crystal, space group, method, reflectance (450 nm) [%], reflectance (550 nm) [%], reflectance (633 nm) [%], reflectance (650 nm) [%]
Sr2Ga3Al5, "Ibam, no. 72", DFT-r2SCAN, 64, 59, 58, 57